Calculated properties

According to r2SCAN+rVV10 shifted to the HSE06 gap, K2Se2S (#36) has a calculated onset above band gap of 0.27 eV, an onset of direct absorption at 10 per μm of 2.39 eV, a direct absorption at 589 nm of 1.3 per μm and an efficiency of an ideal solar cell 0.5 μm thick by direct absorption of 18.0 %. According to r2SCAN+rVV10 shifted to the HSE06 gap, Mn2TeS6 (#12) has a calculated onset above band gap of 0.41 eV, an onset of direct absorption at 10 per μm of 1.27 eV, a direct absorption at 589 nm of 35 per μm and an efficiency of an ideal solar cell 0.5 μm thick by direct absorption of 2.1 %. At the r2SCAN+rVV10 shifted to the HSE06 gap level, ordered KMgSb0.5As0.5 (#99) shows a calculated onset above band gap of 0.11 eV, an onset of direct absorption at 10 per μm of 2.98 eV, a direct absorption at 589 nm of 1.8 per μm and an efficiency of an ideal solar cell 0.5 μm thick by direct absorption of 22.6 %. At the r2SCAN+rVV10 shifted to the HSE06 gap level, C13H10N2O3 (P-1) shows a calculated onset above band gap of 0.18 eV, an onset of direct absorption at 10 per μm of 3.19 eV, a direct absorption at 589 nm of 0.00 per μm and an efficiency of an ideal solar cell 0.5 μm thick by direct absorption of 7.4 %. According to r2SCAN+rVV10 shifted to the HSE06 gap, W2MoTe4Se2 (P3m1) has a calculated onset above band gap of 0.72 eV, an onset of direct absorption at 10 per μm of 1.73 eV, a direct absorption at 589 nm of 27 per μm and an efficiency of an ideal solar cell 0.5 μm thick by direct absorption of 12.8 %. At the r2SCAN shifted to the HSE06 gap level, RbTlIrF6 (P-31c) shows a calculated onset above band gap of 0.04 eV, an onset of direct absorption at 10 per μm of 3.24 eV, a direct absorption at 589 nm of 0.00 per μm and an efficiency of an ideal solar cell 0.5 μm thick by direct absorption of 6.9 %. At the r2SCAN shifted to the HSE06 gap level, ZnSe (P63mc) shows a calculated onset above band gap of 0.03 eV, an onset of direct absorption at 10 per μm of 3.75 eV, a direct absorption at 589 nm of 0.00 per μm and an efficiency of an ideal solar cell 0.5 μm thick by direct absorption of 12.9 %. According to r2SCAN shifted to the HSE06 gap, TmY2N3 (#164) (remark: 4f levels left out) has a calculated onset above band gap of 0.50 eV, an onset of direct absorption at 10 per μm of 1.67 eV, a direct absorption at 589 nm of 18 per μm and an efficiency of an ideal solar cell 0.5 μm thick by direct absorption of 18.8 %. According to r2SCAN+rVV10 shifted to the HSE06 gap, Cs2OsO4 (#63) has a calculated onset above band gap of 0.12 eV, an onset of direct absorption at 10 per μm of 2.72 eV, a direct absorption at 589 nm of 0.00 per μm and an efficiency of an ideal solar cell 0.5 μm thick by direct absorption of 5.1 %. According to r2SCAN shifted to the HSE06 gap, CuMgScSe3 (P21/m) has a calculated onset above band gap of 0.89 eV, an onset of direct absorption at 10 per μm of 2.80 eV, a direct absorption at 589 nm of 0.61 per μm and an efficiency of an ideal solar cell 0.5 μm thick by direct absorption of 11.7 %. According to r2SCAN+rVV10 shifted to the HSE06 gap, TlNpSe2Cl (#11) has a calculated onset above band gap of 0.07 eV, an onset of direct absorption at 10 per μm of 2.54 eV, a direct absorption at 589 nm of 1.8 per μm and an efficiency of an ideal solar cell 0.5 μm thick by direct absorption of 23.5 %. According to r2SCAN+rVV10 shifted to the HSE06 gap, Cs2RbTaPo4 (#121) has a calculated onset above band gap of 0.03 eV, an onset of direct absorption at 10 per μm of 2.30 eV, a direct absorption at 589 nm of 6.5 per μm and an efficiency of an ideal solar cell 0.5 μm thick by direct absorption of 25.9 %. According to r2SCAN shifted to the HSE06 gap, NaNb10O18 (#14) has a calculated onset above band gap of 0.26 eV, an onset of direct absorption at 10 per μm of 1.60 eV, a direct absorption at 589 nm of 37 per μm and an efficiency of an ideal solar cell 0.5 μm thick by direct absorption of 24.4 %. According to r2SCAN+rVV10 shifted to the HSE06 gap, KOsH2Br8 (#2) has a calculated onset above band gap of 0.03 eV, an onset of direct absorption at 10 per μm of 1.81 eV, a direct absorption at 589 nm of 22 per μm and an efficiency of an ideal solar cell 0.5 μm thick by direct absorption of 29.3 %. At the r2SCAN+rVV10 shifted to the HSE06 gap level, TaI2Cl2 (#71) shows a calculated onset above band gap of 0.61 eV, an onset of direct absorption at 10 per μm of 2.99 eV, a direct absorption at 589 nm of 0.44 per μm and an efficiency of an ideal solar cell 0.5 μm thick by direct absorption of 12.3 %. At the r2SCAN+U shifted to the HSE06 gap level, V2O3F3 (P1) shows a calculated onset above band gap of 0.04 eV, an onset of direct absorption at 10 per μm of 3.08 eV, a direct absorption at 589 nm of 0.00 per μm and an efficiency of an ideal solar cell 0.5 μm thick by direct absorption of 8.5 %. At the r2SCAN shifted to the HSE06 gap level, CuAlHfS4 (#74) shows a calculated onset above band gap of 0.08 eV, an onset of direct absorption at 10 per μm of 2.77 eV, a direct absorption at 589 nm of 8.2 per μm and an efficiency of an ideal solar cell 0.5 μm thick by direct absorption of 30.3 %. According to r2SCAN shifted to the HSE06 gap, Ca2SnRuO6 (#14) has a calculated onset above band gap of 0.09 eV, an onset of direct absorption at 10 per μm of 2.08 eV and an efficiency of an ideal solar cell 0.5 μm thick by direct absorption of 16.5 %. According to r2SCAN+U+rVV10 shifted to the HSE06 gap, CuFeI4 (I-4) has a calculated onset above band gap of 0.08 eV, an onset of direct absorption at 10 per μm of 1.99 eV, a direct absorption at 589 nm of 27 per μm and an efficiency of an ideal solar cell 0.5 μm thick by direct absorption of 24.1 %. At the r2SCAN+rVV10 shifted to the HSE06 gap level, Rb3K3Te2S4 (#189) shows a calculated onset above band gap of 1.74 eV, an onset of direct absorption at 10 per μm of 2.97 eV, a direct absorption at 589 nm of 0.40 per μm and an efficiency of an ideal solar cell 0.5 μm thick by direct absorption of 3.7 %. At the r2SCAN+rVV10 shifted to the HSE06 gap level, Cs2CaEuBi2 (#115) shows a calculated onset above band gap of 0.18 eV, an onset of direct absorption at 10 per μm of 3.18 eV, a direct absorption at 589 nm of 4.7 per μm and an efficiency of an ideal solar cell 0.5 μm thick by direct absorption of 24.9 %. According to r2SCAN shifted to the HSE06 gap, Zn2SnS4 (#111) has a calculated onset above band gap of 0.12 eV, an onset of direct absorption at 10 per μm of 3.50 eV, a direct absorption at 589 nm of 0.00 per μm and an efficiency of an ideal solar cell 0.5 μm thick by direct absorption of 14.3 %. According to r2SCAN+rVV10 shifted to the HSE06 gap, TlAu3O6 (C2/m) has a calculated onset above band gap of 0.58 eV, an onset of direct absorption at 10 per μm of 3.22 eV, a direct absorption at 589 nm of 0.00 per μm and an efficiency of an ideal solar cell 0.5 μm thick by direct absorption of 3.6 %. According to r2SCAN+rVV10 shifted to the HSE06 gap, Tl2Cu2ThSe4 (#12) has a calculated onset above band gap of 0.27 eV, an onset of direct absorption at 10 per μm of 2.72 eV, a direct absorption at 589 nm of 1.5 per μm and an efficiency of an ideal solar cell 0.5 μm thick by direct absorption of 18.5 %.